First-principles data

| compound | system | theory | remark | E_th (thermochemical, 0 K) [eV] |
|---|---|---|---|---|
| gas-phase ion-pair formation e⁻ + Ru(dmbd) → Ru⁻ + dmbd⁺ + e⁻ | dmbd: 2,3-dimethylbutadiene | r2SCAN-D4//ωB97X-D3(BJ) | not checked against measurements; an atom's spin-orbit lowering may be too small | 9.86 |
| gas-phase dissociative ionization e⁻ + NEtMe2 → CH3N(CH2)CH2CH3 + H⁺ + 2 e⁻ | parent molecule: ethyldimethylamine | CCSD(T)//ωB97X-D3(BJ) | - | 17.53 |
| the gas-phase ion-pair formation e⁻ + CF2Cl → CFCl⁺ + F⁻ + e⁻ | - | CCSD(T)//ωB97X-D3(BJ) | not checked against measurements | 10.71 |
| gas-phase dissociative electron attachment e⁻ + TiCp(NH2) → TiCp + NH2⁻ | - | CCSD(T)//ωB97X-D3(BJ) | not checked against measurements; a ground state's spin is unsure | 3.62 |
| gas-phase dissociative electron attachment e⁻ + Ru(EtCp)(dmpd) → Ru(EtCp)⁻ + dmpd | dmpd: 2,4-dimethylpentadienyl | B2GP-PLYP-D3(BJ)//ωB97X-D3(BJ) | not checked against measurements; a ground state's spin is unsure; spin-contaminated | 5.22 |
| gas-phase dissociative electron attachment e⁻ + GaPhCl2 → GaPhCl⁻ + Cl | - | r2SCAN-D4//ωB97X-D3(BJ) | not checked against measurements | 2.33 |
| gas-phase electron-impact dissociative ionization e + VS₂ → VS⁺ + S + 2e | - | CCSD(T)//ωB97X-D3(BJ) | not checked against measurements; some of this molecule's thresholds have a large triples correction; spin-contaminated | 11.89 |
| the gas-phase dissociative ionization e⁻ + WF2(NH2) → WF2 + NH2⁺ + 2 e⁻ | - | ωB97M-V//ωB97X-D3(BJ) | not checked against measurements; a ground state's spin is unsure | 14.83 |
| the gas-phase dissociative ionization e⁻ + ZrOF → ZrF + O⁺ + 2 e⁻ | - | B2GP-PLYP-D3(BJ)//ωB97X-D3(BJ) | not checked against measurements; a ground state's spin is unsure; spin-contaminated | 21.49 |
| electron-induced dipolar dissociation of gaseous SiF(NH₃) into F⁻ and Si(NH₃)⁺ | - | CCSD(T)//ωB97X-D3(BJ) | not checked against measurements | 8.95 |
| BH₂ + F⁺ + 2e⁻ channel in the electron ionization of gas-phase BH₂F | - | PBE0-D3(BJ)//ωB97X-D3(BJ) | not checked against measurements | 24.54 |
| electron-attachment-induced cleavage of vapor-phase IrClBr₃ into neutral IrClBr₂ and the atomic bromine anion | - | PBE0-D3(BJ)//ωB97X-D3(BJ) | not checked against measurements; a ground state's spin is unsure | -1.41 |
| electron-induced dipolar dissociation of gaseous CHCl₂Br into H⁻ and CCl₂Br⁺ | - | r2SCAN-D4//ωB97X-D3(BJ) | not checked against measurements | 10.97 |
| gas-phase ion-pair formation e⁻ + GeHMe2 → GeHMe⁺ + CH3⁻ + e⁻ | - | PBE0-D3(BJ)//ωB97X-D3(BJ) | not checked against measurements | 10.53 |
| gas-phase dissociative electron attachment e⁻ + GeMe3(OMe) → GeMe3 + OCH3⁻ | - | ωB97M-V//ωB97X-D3(BJ) | not checked against measurements | 2.51 |
| gas-phase electron-impact dissociative ionization e + InBr₂ → InBr⁺ + Br + 2e | - | ωB97M-V//ωB97X-D3(BJ) | not checked against measurements | 10.60 |